crystal; symmetry; theory; volume [Å³ per atom]
NaLiTa2O6; R32; SevenNet-0 (machine-learned potential); 11.6